DFT results

1. the reaction PtCl2(CO)2* → PtCl(CO)2* + Cl* on Si-terminated PtSi(011) (axes b < a < c) precovered with 15.8 Si per nm², 1.58 nm² cell: optB88-vdW//rev-vdW-DF2 (remark: the same calculation in rev-vdW-DF2 missed its lab check on clean surfaces' barriers; the barrier may be too high, as the path starts above the reactants' lowest state; the saddle has no imaginary mode on a rigid slab; the search may have missed a lower arrangement of the layer; the saddle is mainly another motion than the bond's breaking) energy of the transition state relative to the gas-phase reactant -1.33 eV